First-principles data

At the r2SCAN+rVV10 level, a lone silver adatom on monolayer WS2 shows a shortest interatomic distance to S at the equilibrium adsorption site (lowest in energy) of 2.77 Å, a height above the topmost atom of the clean surface at the most stable adsorption site of 2.10 Å, a Bader charge q in the most favorable site of 0.20 e and an abs(μ_spin) on the adatom (Hirshfeld, lowest site) of 0.53 μB. At the r2SCAN+rVV10 level, a single Zn adatom on monolayer 1T-PtS2 shows a shortest interatomic distance to S at the equilibrium adsorption site (lowest in energy) of 2.61 Å, a height above the topmost atom of the clean surface at the most stable adsorption site of 1.67 Å, a Bader charge q in the most favorable site of 0.43 e and an abs(μ_spin) on the adatom (Hirshfeld, lowest site) of 0.00 μB.